Calculated properties

At the MACE-MPA-0 (machine-learned potential) level, Ge2N4Sn in No. 6 ([100] axis strained uniaxially by -1.5%) shows a strain energy per atom of 0.983 meV atom⁻¹ and a uniaxial stress (+ tensile, − compressive) of -1.474 GPa.
According to r²SCAN, LaYO3 (lanthanum yttrium oxide) in No. 164 ((10-10)-plane biaxial strain: +0.5%) has a strain energy per atom of 0.231 meV atom⁻¹ and an average in-plane stress (tensile positive) of 0.492 GPa.